Within CCSD(T)//ωB97X-D3(BJ), the gas-phase dissociative electron attachment e⁻ + NbO(OH) → NbO + OH⁻ (remark: not checked against measurements; some of this molecule's thresholds have a large triples correction) is found to have a thermochemical threshold at 0 K of 2.89 eV.

the PH$_{2}$⁺ + CF$_{3}$ + 2e⁻ channel in electron ionization of gas-phase PH$_{2}$(CF$_{3}$) was studied in ωB97M-V//ωB97X-D3(BJ) (remark: not checked against measurements), where its thermochemical threshold at 0 K equals 12.84 eV.

Within r2SCAN-D4//ωB97X-D3(BJ), the gas-phase ion-pair formation e⁻ + AlMe3(NHMe2) → AlMe3⁻ + HNMe2⁺ + e⁻ (remark: not checked against measurements) is found to have a thermochemical threshold at 0 K of 9.07 eV.

the gas-phase dissociative electron attachment e⁻ + TaHF → TaH⁻ + F was studied in ωB97M-V//ωB97X-D3(BJ) (remark: not checked against measurements; a ground state's spin is unsure), where its thermochemical threshold at 0 K equals 5.56 eV.